1. HI on clean α-Al2O3(0001), coverage 0.73 per nm², intact: ωB97M-V//r2SCAN+rVV10 (remark: not checked against measurements; at best metastable, as a reacted form is lower in r2SCAN+rVV10) adsorption energy (negative if bound) -0.54 eV
2. the gas-phase protolysis MoF6 + HCl → MoClF5 + HF: PBE0-D3(BJ)//ωB97X-D3(BJ) (remark: the same calculation in ωB97M-V missed its lab check on transition metals' reaction enthalpies) reaction enthalpy at 298 K 23.7 kJ/mol
3. gas-phase reaction Si(CH3)2(N(CH3)2)2 + SiH(OSiH3)3 → SiH(CH3)2(N(CH3)2) + Si(OSiH3)3(N(CH3)2), second reactant: a molecular model of a hydride; surface modeled: silica: r2SCAN-D4//ωB97X-D3(BJ) (remark: not checked against measurements) activation enthalpy at 298 K (from separated reactants, singlet path) 89.7 kJ/mol
4. clean (100)-oriented TiN surface, reaction [C4H9O3P]H* + Ru(EtCp)(dmpd) → [C4H9O3P]Ru(EtCp)* + Hdmpd (Ru(EtCp)(dmpd) = (2,4-dimethylpentadienyl)(ethylcyclopentadienyl)ruthenium) at a full inhibitor layer of butylphosphonic acid (bound by BuPO3H2 → PC4H10O3* + ½ H2; 5.6 per nm²), 1.78 nm² cell, gas at 10 Pa: transition-state theory on rev-vdW-DF2//r2SCAN+rVV10 (remark: not checked against measurements; from a constrained structure, not a true saddle; its electronic state is in doubt; with estimated vibrations) Arrhenius activation energy of the reaction from the adsorbed state (250 °C) 8.87 eV, log10 of the rate constant of the reaction from the adsorbed state in s⁻¹ (250 °C) -71.9
5. an interstitial O2 molecule in amorphous In-Ga-Zn oxide (In:Ga:Zn = 1:2:1), at a site beside a void where it rests at charge 0 as a triplet O2 molecule, with O bonded to no metal, and O bonded to no metal, Fermi level at the conduction band minimum, against O2 gas: r2SCAN (remark: a learned potential made the glass; not checked against measurements, and a related check on crystals missed; without dispersion; one site in one model; in a larger cell the conduction band may take its electrons) formation energy (charge -2) -0.25 eV
6. SrZrO3 perovskite, (111) film at -2% biaxial strain, space group P21/c, pseudocubic axes a ≤ b ≤ c: PBEsol (remark: not checked against measurements) lattice constant a 4.045 Å, lattice constant b 4.067 Å, lattice constant c 4.067 Å, volume per formula unit 66.83 Å³, mean bond angle at the anions that join octahedra 154.1 degrees, largest deviation of a cell angle from 90° 1.6 degrees
7. ordered Ga0.125Al0.875N (#8), P replacing Ga (PGa), an ordered alloy, with the pure elements as reservoirs: HSE06 (remark: not checked against measurements) formation energy with Fermi level in mid gap 1.22 eV, most stable charge with Fermi level in mid gap 2 e, formation energy with Fermi level at valence band top (charge +2) -4.01 eV, formation energy with Fermi level at valence band top (charge 0) 3.94 eV
8. the reaction CH3CHCH2* → CH2CHCH2* + H* on Ni-terminated δ-Ni2Si(100) (axes b < a < c): rev-vdW-DF2 (remark: not checked against measurements) reaction energy (each species adsorbed separately) 0.22 eV
9. a-InGaZnO4 obtained at a quenching rate of 3 K ps⁻¹, O atom (bonded to 2 In and 1 Zn; to 2 In, 1 Ga and 1 Zn without the defect; 3.27 Å from the defect) at interstitial H (charge -1; as a hydroxyl; nearest metals Ga at 2.4 Å, Zn at 2.5 Å, Ga at 2.5 Å, Zn at 2.7 Å and Zn at 2.8 Å): r2SCAN (remark: not checked against measurements; a learned potential made the glass; it may ionize in a larger cell; metals trap two of the electrons, and in HSE06 such forms are almost never as stable as charge +1; includes a lasting rearrangement of the glass; without the cell's charged background, about 0.2 eV higher per unit of positive charge; with the core hole its sign may differ) initial-state O 1s binding-energy shift (relative to its element's mean in the defect-free film) -0.58 eV, initial-state O 1s binding-energy shift (relative to the same atom without the defect) -0.34 eV
10. amorphous SiO2 with 4.1 Si-CH3 per nm², C atom (bonded to 3 H and C; C-C 1.50 Å) of intact adsorbed AlMe2(OiPr), coverage 0.69 per nm²: r2SCAN ΔSCF on r2SCAN+rVV10 geometries (remark: not checked against measurements; one small patch, and a learned potential made the glass) core-level C 1s binding-energy shift (relative to C bonded to 3 H and C in gaseous AlMe2(OiPr)) -0.85 eV, initial-state part of the C 1s shift (relative to C bonded to 3 H and C in gaseous AlMe2(OiPr)) 0.19 eV, final-state (screening) part of the C 1s shift (relative to C bonded to 3 H and C in gaseous AlMe2(OiPr)) -1.04 eV
11. reaction SiH2(OH)-Si(OH)3 + H2O (Si-Si cleavage, aqueous, Si cluster model), 3 further explicit waters, in pure water, associative path: DLPNO-CCSD(T)/CBS//B3LYP-D4 plus ωB97M-V/SMD solvation (remark: this method missed its lab check) Gibbs energy of the product complex relative to the separated reactants (25 °C) -108.0 kJ/mol
12. gas-phase reaction ZrMe4 + H2S → ZrMe3(SH) + CH4: transition-state theory on ωB97M(2)//PBE0-D3(BJ) (remark: not checked against measurements; the barrier from the reactants' complex may be much higher) log10 of the rate per molecule in s⁻¹ under 100 Pa of the co-reactant (200 °C) 0.3, log10 of the rate per molecule in s⁻¹ under 100 Pa of the co-reactant (300 °C) 0.8, log10 of the rate per molecule in s⁻¹ under 100 Pa of the co-reactant (400 °C) 1.2
13. reaction Al(C2H5)(acac)* → Al(acac)* + C2H5* on Al/Co-terminated CoAl(110), acac: acetylacetonate: RPBE//rev-vdW-DF2 (remark: this method puts whole depositions too far uphill; the program warned about an electronic state) reaction energy (each species adsorbed separately) -0.58 eV
14. monoclinic HfO2, Ag at an interstitial site (Ag_i), charge +1, atom: O with 3 Hf at 2.12 to 2.19 Å and 1 Ag at 2.13 Å, 2.1 Å from the defect: HSE06 ΔSCF on r2SCAN geometries (remark: such values missed their lab check) core-level O 1s binding-energy shift (relative to the same site in the perfect crystal) 0.38 eV, core-level O 1s binding-energy shift (relative to the mean over O's sites in the perfect crystal) 0.12 eV
15. isolated Ca⁰–Sc⁰ atom pair, lowest electronic state found, relative to the separate atoms: scalar-relativistic CCSD(T) (remark: not checked against measurements) interaction energy (0.7 Å apart) 331.5 eV, interaction energy (0.8 Å apart) 201.9 eV, interaction energy (0.9 Å apart) 128.7 eV, interaction energy (1 Å apart) 87.77 eV, interaction energy (1.1 Å apart) 60.74 eV, interaction energy (1.2 Å apart) 42.20 eV
16. peroxy linkage formed by self-trapped holes (charge state +2) in an amorphous oxide of In and Zn in the atomic ratio 5:1, on atoms within a few Å of an O site at the top of the valence band, originally bonded to Zn at 1.90 Å, In at 2.09 Å, In at 2.22 Å, Fermi level at the conduction band minimum, against the perfect film: r2SCAN (remark: a learned potential made the glass; not checked against measurements, and a related check on crystals missed; one site in one model) formation energy (charge +2) 1.45 eV